bare (001) surface of the monoclinic polymorph of HfO2, ordered monolayer of the carboxylic acid C19H38O2 (R-COOH → RCOO* + H*, R = octadecyl, H* on a surface anion) | rev-vdW-DF2 (remark: this kind of calculation missed its lab check; at one density or more, includes a rearrangement of the surface) | grafting density σ with the lower energy per molecule (tested at 2.53 and 3.79) 2.53 molecules/nm²
Al2O3(0001) (α phase, clean surface), ordered monolayer of the carboxylic acid C11H5F17O2 (R-COOH → RCOO* + H*, R = 1H,1H,2H,2H-perfluorodecyl, H* on a surface anion) | rev-vdW-DF2 (remark: this kind of calculation missed its lab check; at one density or more, includes a rearrangement of the surface; at one density or more, a surface atom has sunk, which raises the work function, and another form may be as low) | most stable coverage by energy per molecule (among 2.04, 2.56 and 3.41) 2.04 molecules/nm²
bare Cu(100), ordered monolayer of the thiol C11H24OS (R-SH → RS* + ½ H2, R = 11-hydroxyundecyl) | rev-vdW-DF2 (remark: this kind of calculation missed its lab check; without the metal adatoms that real thiolates bind) | most stable coverage by energy per molecule (among 3.94, 4.51 and 5.26) 3.94 molecules/nm²
pristine Ru(0001), ordered monolayer of the carboxylic acid C12H24O3 (R-COOH → RCOO* + ½ H2, R = 11-hydroxyundecyl) | BEEF-vdW on rev-vdW-DF2 geometries (remark: this kind of calculation missed its lab check) | most stable coverage by energy per molecule (among 3.97, 4.54 and 5.29) 5.29 molecules/nm²
pristine W(110), ordered monolayer of the phosphonic acid C11H25O3P (R-PO(OH)2 → RPO3H* + ½ H2, R = undecyl) | optB88-vdW on rev-vdW-DF2 geometries (remark: this kind of calculation missed its lab check) | most stable coverage by energy per molecule (among 3.54, 4.04 and 4.72) 4.72 molecules/nm²
α-cristobalite SiO2(101) (4.9 single silanols/nm²), ordered monolayer of the silanetriol C11H26O3Si (O-H* + R-Si(OH)3 → O-Si(OH)2R* + H2O, R = undecyl) | r²SCAN+rVV10 on rev-vdW-DF2 geometries (remark: this kind of calculation missed its lab check; the silanes aren't cross-linked) | grafting density σ with the lower energy per molecule (tested at 2.45 and 4.9) 4.90 molecules/nm²
uncoated Cu2O(111) substrate, ordered monolayer of the amine C4H11N (R-NH2 → RNH2*, R = butyl) | optB88-vdW on rev-vdW-DF2 geometries (remark: this kind of calculation missed its lab check; a non-stoichiometric surface may be more stable; at one density or more, not every molecule is bonded to the surface; at one density or more, includes a rearrangement of the surface) | grafting density σ with the lower energy per molecule (tested at 3.23 and 4.84) 3.23 molecules/nm²
bare (101)-oriented anatase TiO2 substrate, ordered monolayer of the alcohol C18H38O (R-OH → RO* + H*, R = octadecyl, H* on a surface anion) | BEEF-vdW on rev-vdW-DF2 geometries (remark: this kind of calculation missed its lab check; at one density or more, protons moved, so the layer isn't quite the equation's product) | most stable coverage by energy per molecule (among 2.58, 3.45 and 5.17) 3.45 molecules/nm²
bare Ir(111), ordered monolayer of the thiol C4H10S (R-SH → RS* + ½ H2, R = butyl) | r²SCAN+rVV10 on rev-vdW-DF2 geometries (remark: this kind of calculation missed its lab check) | most stable coverage by energy per molecule (among 3.93, 4.49 and 5.24) 3.93 molecules/nm²
pristine Co(0001), ordered monolayer of the alcohol C8H18O (R-OH → RO* + ½ H2, R = octyl) | r²SCAN+rVV10 on rev-vdW-DF2 geometries (remark: this kind of calculation missed its lab check) | most stable coverage by energy per molecule (among 3.81, 4.76 and 5.44) 3.81 molecules/nm²
pristine Mo(110), ordered monolayer of the phosphonic acid C18H39O3P (R-PO(OH)2 → RPO3* + H2, R = octadecyl) | rev-vdW-DF2 (remark: this kind of calculation missed its lab check) | most stable coverage by energy per molecule (among 3.58, 4.09 and 4.77) 3.58 molecules/nm²
uncoated AlN(10-10) substrate, ordered monolayer of the thiol C8H18S (R-SH → RS* + H*, R = octyl, H* on a surface anion) | rev-vdW-DF2 (remark: this kind of calculation missed its lab check) | most stable coverage by energy per molecule (among 2.59, 3.24 and 4.32) 3.24 molecules/nm²
pristine Ag(111), ordered monolayer of the carboxylic acid C9H18O2 (R-COOH → RCOO* + ½ H2, R = octyl) | optB88-vdW on rev-vdW-DF2 geometries (remark: this kind of calculation missed its lab check) | most stable coverage by energy per molecule (among 3.97, 4.63 and 5.56) 5.56 molecules/nm²
bare (-111) surface of the monoclinic polymorph of ZrO2, ordered monolayer of the amine C18H39N (R-NH2 → RNH2*, R = octadecyl) | rev-vdW-DF2 (remark: this kind of calculation missed its lab check) | grafting density σ with the lower energy per molecule (tested at 2.25 and 4.51) 2.25 molecules/nm²